According to MACE-MPA-0 (machine-learned potential), VCoFe (P4/nmm) has a volume of 11.9 Å³ per atom.
At the PET-OMat-S (machine-learned potential) level, AgCo4WNb2 (Pmmm) (ε_[100] = +3%, uniaxial) shows a volume of 13.9 Å³ per atom.